First-principles data

PtFe (C2/m), neutral Pt vacancy (V_Pt), 32-atom cell, Fe-rich by PET-OMat-S (machine-learned potential) -> formation energy E_f 1.7 eV
HfZrTiN₃ (C2) by vdW-DF-cx -> density of states N(E) averaged over approximately E_F ± 0.4 eV 0.378 states/eV per atom
(110)-oriented Ni₂MgSn surface (Fm3̄m), 6.5 Å film by PBE (remark: doubtful: it includes the strain energy of another functional's geometry) -> E_surf 1.0 J m-2
BaPtSb (P6̄m2) by PBEsol (remark: doubtful) -> density of states N(E) averaged over approximately E_F ± 0.4 eV 0.553 states/eV per atom
(112̄0)-oriented GaVC₂ surface (P3m1), 6.7 Å film by PBEsol (remark: doubtful) -> E_surf 1.2 J m-2
Zr4InAlN2 (P-6m2), neutral Al-on-In antisite, under -2% of biaxial strain in the (0001) plane, 32-atom cell, from the pure elements by MACE-MPA-0 (machine-learned potential) -> formation energy E_f 0.0 eV
NaNbS₂ (P6₃/mmc), Mg-on-Na substitution (Mg_Na), 1 in 8 by PBE -> substitution energy 1.2 eV
CsKTe₃ (Cmc2₁) by PW91 -> hole effective mass m_h* harmonically averaged over directions 0.946 m_0